crystal & space group & method & volume [Å³ per atom] \\
\hline
Ca2NbO6V & P21/m & PBE+U & 12.2 \\